Calculated properties

Calculations on (Al, V) co-doped monoclinic HfO2 (P21/c) with 9.38% Al and 9.38% V on the cation sites (zero external stress, random alloy modelled by one Hf26Al3V3O64 SQS) with r2SCAN yield a mean static relative permittivity at constant strain of 20.1, a smallest principal static relative permittivity, strain-clamped of 15.8, a middle principal static relative permittivity at fixed strain of 21.3 and a largest principal static dielectric constant at fixed strain of 23.4.

With r2SCAN, we obtain for monoclinic (P21/c) Hf0.5Zr0.5O2 with Gd on 6.25% and Si on 3.12% of cation sites and compensating vacancies on 1.56% of O sites (zero external stress, random alloy modelled by one Zr15Hf14Gd2SiO63 SQS) a mean static relative permittivity at constant strain of 18.6, a smallest principal static relative permittivity, strain-clamped of 15.9, a middle principal static relative permittivity at fixed strain of 19.0 and a largest principal static dielectric constant at fixed strain of 21.0.

With LDA, we obtain for Sr/W co-substituted Pca2₁ Hf0.5Zr0.5O2 (Sr on 3.12% of cation sites, W on 3.12% of cation sites) (zero external stress, random alloy modelled by one Hf15Zr15SrWO64 SQS) a mean static relative permittivity at constant strain of 23.7, an εa at fixed strain (static, long axis) of 21.0, a static relative permittivity εr along the b axis at constant strain of 26.0 and a static dielectric constant parallel to the polarization axis c at constant strain of 24.2.

With PBEsol, we obtain for perovskite SrZrO3 with 1 Zn for Zr and 2 Ta for Zr in 8 formula units (lowest arrangement found, stress-free, space group P-1, pseudocubic axes a ≤ b ≤ c, single domain at 0 K and fixed strain) (remark: the same calculation in r2SCAN+rVV10 missed its lab check) an isotropic average of the static dielectric tensor of 42.0, a static κ along the a axis of 38.8, a total (electronic + ionic) dielectric constant along b of 44.3 and a static dielectric constant along c of 43.0.

With PBEsol, we obtain for terbium-doped ZrO2 in the polar Pca2_1 phase, Tb on 12.5% of cation sites with compensating V_O on 3.12% of O sites (zero external stress, random alloy modelled by one Zr28Tb4O62 SQS) (remark: a more distorted form of the stress-free polar phase is lower) a mean static relative permittivity at constant strain of 27.3, an εa at fixed strain (static, long axis) of 21.9, a static relative permittivity εr along the b axis at constant strain of 27.5 and a static dielectric constant parallel to the polarization axis c at constant strain of 32.4.

Calculations on monoclinic (P21/c) HfO2 with Y on 6.25% of the cation sites and W on 3.12% of the cation sites (stress-free, one quasi-random Hf29Y2WO64 cell) with r2SCAN yield a mean static relative permittivity at constant strain of 18.4, a smallest principal static relative permittivity, strain-clamped of 14.9, a middle principal static relative permittivity at fixed strain of 19.1 and a largest principal static dielectric constant at fixed strain of 21.1.

With r2SCAN, we obtain for Sn-alloyed polar Pca2₁ ZrO2 with Sn on 6.25% of cation sites ((111) film, εxx = εyy = +2%, single SQS cell (Zr30Sn2O64)) (remark: not checked against measurements) a mean static relative permittivity at constant strain of 28.2, a static dielectric constant perpendicular to the film plane at constant strain of 27.2, an average ion-clamped dielectric constant ε∞ of 4.97, an εa at fixed strain (static, long axis) of 20.9, a static relative permittivity εr along the b axis at constant strain of 30.7 and a static dielectric constant parallel to the polarization axis c at constant strain of 33.0.

Calculations on (Y, P)-codoped t-Hf0.5Zr0.5O2 (P42/nmc) with dopants on 3.12% and 3.12% of cation sites, respectively (zero external stress, random alloy modelled by one Hf15Zr15YPO64 SQS) with LDA (remark: the same calculation in r2SCAN+rVV10 missed its lab check; linear only in small fields; functionals disagree widely) yield a mean static relative permittivity at constant strain of 39.9, a smallest principal static relative permittivity, strain-clamped of 25.9, a middle principal static relative permittivity at fixed strain of 45.4 and a largest principal static dielectric constant at fixed strain of 48.5.

With LDA, we obtain for P21/c-phase Hf0.5Zr0.5O2 with an uncompensated oxygen-vacancy concentration of 3.12% of oxygen sites (coherent with the (001) plane of the polar phase at -2% biaxial strain, in its own most stable orientation, one SQS supercell (Hf16Zr16O62)) (remark: not checked against measurements) a mean static relative permittivity at constant strain of 18.1, an out-of-plane static dielectric constant (constant strain, long axis parallel to the film normal, twofold axis perpendicular to it) of 15.3, an average ion-clamped dielectric constant ε∞ of 5.72, a smallest principal static relative permittivity, strain-clamped of 15.2, a middle principal static relative permittivity at fixed strain of 18.6 and a largest principal static dielectric constant at fixed strain of 20.5.

With PBEsol, we obtain for tetragonal (P42/nmc) HfO2 with Y on 6.25% of the cation sites and P on 6.25% of the cation sites (stress-free, one quasi-random Hf28Y2P2O64 cell) (remark: the same calculation in r2SCAN+rVV10 missed its lab check; the tetragonal cell is distorted, and is tetragonal only on average) a mean static relative permittivity at constant strain of 32.1, a smallest principal static relative permittivity, strain-clamped of 23.2, a middle principal static relative permittivity at fixed strain of 35.3 and a largest principal static dielectric constant at fixed strain of 37.9.

With PBEsol, we obtain for Hf0.25Zr0.75O2 with the monoclinic P21/c structure, Al acceptors on 6.25% of the cation sublattice, O-site vacancies (1.56%) providing charge compensation (zero external stress, random alloy modelled by one Zr23Hf7Al2O63 SQS) a mean static relative permittivity at constant strain of 19.4, a smallest principal static relative permittivity, strain-clamped of 16.3, a middle principal static relative permittivity at fixed strain of 19.9 and a largest principal static dielectric constant at fixed strain of 21.9.

Calculations on the 8-formula-unit perovskite BaTiO3 cell containing 1 Al in place of Ti and 1 H on interstitial sites (stress-free P1 cell, most stable ordering found, pseudocubic frame with a ≤ b ≤ c, single-domain state at 0 K, strain held fixed) with r²SCAN+rVV10 with PBEsol's Born charges and ε∞ (remark: this method missed its lab check; the cell is polar, so this may be a frozen ferroelectric's response) yield an isotropic average of the static dielectric tensor of 102, a static κ along the a axis of 220, a total (electronic + ionic) dielectric constant along b of 51.2 and a static dielectric constant along c of 34.3.

Calculations on (La, P) co-doped monoclinic HfO2 (P21/c) with 6.25% La and 6.25% P on the cation sites (zero external stress, random alloy modelled by one Hf28La2P2O64 SQS) with r²SCAN+rVV10 yield a mean static relative permittivity at constant strain of 18.3, a smallest principal static relative permittivity, strain-clamped of 15.3, a middle principal static relative permittivity at fixed strain of 17.5 and a largest principal static dielectric constant at fixed strain of 21.9.

With PBEsol, we obtain for (Y, V) co-doped monoclinic HfO2 (P21/c) with 9.38% Y and 9.38% V on the cation sites (zero external stress, random alloy modelled by one Hf26Y3V3O64 SQS) a mean static relative permittivity at constant strain of 22.7, a smallest principal static relative permittivity, strain-clamped of 17.8, a middle principal static relative permittivity at fixed strain of 24.1 and a largest principal static dielectric constant at fixed strain of 26.3.

Calculations on Hf0.25Zr0.75O2 in the tetragonal P42/nmc structure with Ga replacing 6.25% of the cations, charge-balanced by vacancies on 1.56% of the O sites (zero external stress, random alloy modelled by one Zr23Hf7Ga2O63 SQS) with PBEsol (remark: the same calculation in r2SCAN+rVV10 missed its lab check) yield a mean static relative permittivity at constant strain of 49.6, a smallest principal static relative permittivity, strain-clamped of 20.2, a middle principal static relative permittivity at fixed strain of 56.1 and a largest principal static dielectric constant at fixed strain of 72.6.

With PBEsol, we obtain for a periodic (111) heterostructure of alternating B1-phase MgO and CaO layers (period of 2 + 2 cation planes, relaxed to zero stress, R-3m, pseudocubic frame with a ≤ b ≤ c, mechanically clamped single-domain response at 0 K) (remark: not checked against measurements; r2SCAN+rVV10 misses the rise in permittivity seen in real (Be,Mg)O films) an isotropic average of the static dielectric tensor of 13.9, a static k value (out of plane) of 13.8, a static κ along the a axis of 13.9, a total (electronic + ionic) dielectric constant along b of 13.9 and a static dielectric constant along c of 13.9.

Calculations on Sr/Ta co-substituted Pca2₁ HfO2 (Sr on 3.12% of cation sites, Ta on 6.25% of cation sites) (zero external stress, random alloy modelled by one Hf29Ta2SrO64 SQS) with r²SCAN+rVV10 yield a mean static relative permittivity at constant strain of 21.8, an εa at fixed strain (static, long axis) of 19.5, a static relative permittivity εr along the b axis at constant strain of 24.0 and a static dielectric constant parallel to the polarization axis c at constant strain of 21.9.

With r²SCAN+rVV10, we obtain for polar orthorhombic (Pca21) ZrO2 with Y on 6.25% of the cation sites and W on 3.12% of the cation sites (stress-free, one quasi-random Zr29Y2WO64 cell) a mean static relative permittivity at constant strain of 25.8, an εa at fixed strain (static, long axis) of 21.8, a static relative permittivity εr along the b axis at constant strain of 27.9 and a static dielectric constant parallel to the polarization axis c at constant strain of 27.6.

With HSE06, we obtain for polar orthorhombic (Pca21) Hf0.5Zr0.5O2 with Ge on 6.25% of the cation sites and Ce on 6.25% of the cation sites (stress-free, one quasi-random Hf14Zr14Ge2Ce2O64 cell) a mean static relative permittivity at constant strain of 26.4, an εa at fixed strain (static, long axis) of 20.6, a static relative permittivity εr along the b axis at constant strain of 29.2 and a static dielectric constant parallel to the polarization axis c at constant strain of 29.4.

Calculations on perovskite (CaTiO3)_8 containing 1 substitutional Cd at Ca positions (zero-stress equilibrium, Pm structure, pseudocubic a ≤ b ≤ c, single domain, 0 K, fixed strain) with LDA (remark: the same calculation in r2SCAN+rVV10 missed its lab check; the perovskite cell's tilts and polarity may come from its cation order; the cell is polar, so this may be a frozen ferroelectric's response; r2SCAN+rVV10 overestimates undoped CaTiO3's permittivity) yield an isotropic average of the static dielectric tensor of 139, a static κ along the a axis of 142, a total (electronic + ionic) dielectric constant along b of 155 and a static dielectric constant along c of 120.

With r2SCAN, we obtain for HfO2 with the monoclinic P21/c structure, Lu acceptors on 6.25% of the cation sublattice, O-site vacancies (1.56%) providing charge compensation (coherent with the (111) plane of the polar phase at +2% biaxial strain, in its own most stable orientation, one SQS supercell (Hf30Lu2O63)) (remark: not checked against measurements) a mean static relative permittivity at constant strain of 18.3, an out-of-plane static permittivity at fixed strain, long axis about 55° and twofold axis about 55° from the film normal, with the normal inside the obtuse monoclinic angle of 18.9, an average ion-clamped dielectric constant ε∞ of 4.62, a smallest principal static relative permittivity, strain-clamped of 15.3, a middle principal static relative permittivity at fixed strain of 19.2 and a largest principal static dielectric constant at fixed strain of 20.4.

Calculations on cation-anion co-doped m-HfO2 (P21/c), La on 12.5% of cation sites, F on 6.25% of anion sites (zero external stress, random alloy modelled by one Hf28La4O60F4 SQS) with r2SCAN yield a mean static relative permittivity at constant strain of 19.1, a smallest principal static relative permittivity, strain-clamped of 16.9, a middle principal static relative permittivity at fixed strain of 18.8 and a largest principal static dielectric constant at fixed strain of 21.6.

With r²SCAN+rVV10 with PBEsol's Born charges and ε∞, we obtain for Dy/F co-substituted rutile TiO2 (1 Ti-site Dy and 1 O-site F per 16 f.u.) (lowest-energy configuration found, relaxed at zero stress, space group Cm, ideal rutile axes a ≤ b, single domain, clamped, 0 K) (remark: this method missed its lab check; the rutile cell can't hold a distortion that may lower it; the cell is polar, so this may be a frozen ferroelectric's response; undoped rutile TiO2 comes out much too soft) an isotropic average of the static dielectric tensor of 172, a static κ along the a axis of 139, a total (electronic + ionic) dielectric constant along b of 139 and a static dielectric constant along c of 238.

Calculations on tetragonal (P42/nmc) HfO2 with Sc on 6.25% of the cation sites and H on 3.12% of the anion sites (stress-free, one quasi-random Hf30Sc2O62H2 cell) with LDA (remark: the same calculation in r2SCAN+rVV10 missed its lab check; the cell is held, and may deform if free) yield a mean static relative permittivity at constant strain of 51.9, a smallest principal static relative permittivity, strain-clamped of 18.8, a middle principal static relative permittivity at fixed strain of 66.9 and a largest principal static dielectric constant at fixed strain of 70.0.

With PBEsol, we obtain for (Ba, Ta) co-doped monoclinic ZrO2 (P21/c) with 6.25% Ba and 12.5% Ta on the cation sites (zero external stress, random alloy modelled by one Zr26Ta4Ba2O64 SQS) a mean static relative permittivity at constant strain of 24.0, a smallest principal static relative permittivity, strain-clamped of 18.7, a middle principal static relative permittivity at fixed strain of 25.6 and a largest principal static dielectric constant at fixed strain of 27.8.

With PBEsol, we obtain for perovskite BaZrO3 with 2 Gd substituting for Ba and 1 Ba vacancy per 8 formula units (most favourable arrangement found, vanishing stress tensor, Pmm2, pseudocubic setting a ≤ b ≤ c, single domain at 0 K, mechanically clamped) (remark: the same calculation in r2SCAN+rVV10 missed its lab check; the cell is polar, so this may be a frozen ferroelectric's response) an isotropic average of the static dielectric tensor of 32.5, a static κ along the a axis of 30.8, a total (electronic + ionic) dielectric constant along b of 31.8 and a static dielectric constant along c of 35.0.

Calculations on Ruddlesden-Popper Sr4Ti3O10 with Ti-site Sn substitution (x = 2/2 per formula unit) (lowest-energy configuration located, stress-free, space-group symmetry P21/c, ideal Ruddlesden-Popper axes with a ≤ b, clamped single domain at 0 K) with LDA (remark: the same calculation in r2SCAN+rVV10 missed its lab check; the Ruddlesden-Popper cell can't hold tilts that may lower it; functionals give different space groups) yield an isotropic average of the static dielectric tensor of 71.4, a static κ along the a axis of 96.8, a total (electronic + ionic) dielectric constant along b of 96.8 and a static dielectric constant along c of 20.8.

Calculations on polar orthorhombic (Pca21) Hf0.5Zr0.5O2 with Zn on 3.12% of the cation sites and W on 3.12% of the cation sites (stress-free, one quasi-random Hf15Zr15ZnWO64 cell) with PBEsol yield a mean static relative permittivity at constant strain of 25.3, an εa at fixed strain (static, long axis) of 22.2, a static relative permittivity εr along the b axis at constant strain of 27.8 and a static dielectric constant parallel to the polarization axis c at constant strain of 26.0.

Calculations on the 8-formula-unit perovskite CaTiO3 cell containing 1 Sc in place of Ti and 1 H on interstitial sites (stress-free P1 cell, most stable ordering found, pseudocubic frame with a ≤ b ≤ c, single-domain state at 0 K, strain held fixed) with LDA (remark: the same calculation in r2SCAN+rVV10 missed its lab check; the cell is polar, so this may be a frozen ferroelectric's response; r2SCAN+rVV10 overestimates undoped CaTiO3's permittivity) yield an isotropic average of the static dielectric tensor of 104, a static κ along the a axis of 133, a total (electronic + ionic) dielectric constant along b of 104 and a static dielectric constant along c of 74.0.

Calculations on a (111) superlattice composed of the perovskites BaTiO3 and BaZrO3 (period of 2 + 2 cation planes, relaxed to zero stress, R-3m, pseudocubic frame with a ≤ b ≤ c, mechanically clamped single-domain response at 0 K) with LDA (remark: the same calculation in r2SCAN+rVV10 missed its lab check; functionals disagree on whether it's polar) yield an isotropic average of the static dielectric tensor of 389, a static k value (out of plane) of 125, a static κ along the a axis of 389, a total (electronic + ionic) dielectric constant along b of 389 and a static dielectric constant along c of 389.

With LDA, we obtain for perovskite SrZrO3 with 1 Sc for Zr and 1 Nb for Zr in 8 formula units (lowest arrangement found, stress-free, space group P-1, pseudocubic axes a ≤ b ≤ c, single domain at 0 K and fixed strain) (remark: the same calculation in r2SCAN+rVV10 missed its lab check) an isotropic average of the static dielectric tensor of 36.8, a static κ along the a axis of 35.9, a total (electronic + ionic) dielectric constant along b of 38.0 and a static dielectric constant along c of 36.6.

Calculations on polar orthorhombic (Pca21) HfO2 with K on 6.25% of the cation sites and compensating vacancies on 4.69% of the O sites (stress-free, one quasi-random Hf30K2O61 cell) with r2SCAN (remark: the polar phase is strongly distorted) yield a mean static relative permittivity at constant strain of 23.2, an εa at fixed strain (static, long axis) of 21.2, a static relative permittivity εr along the b axis at constant strain of 23.3 and a static dielectric constant parallel to the polarization axis c at constant strain of 25.3.